First-principles data

[rev-vdW-DF2] HCO* on Cl-precovered Mo(110), 5.3 Cl nm⁻², 1.12 nm² cell (remark: the layer rearranges into a higher form than its reference, and a lower one may exist): nearest surface Mo distance from adsorbate C = 2.14 Å, nearest surface Mo distance from adsorbate O = 2.08 Å, adsorbate C–H bond length = 1.10 Å, adsorbate C–O bond length = 1.40 Å